LiCuHf₂Se₅ (#63), two-dimensional (2D) nanosheet, 1-layer | PBE+D3(BJ) | ionization energy 4.59 eV